Computed values

Calculations on NiSrSO6 (space group P312) with DD-RSH-CAM yield a calculated bandgap of 3.86 eV.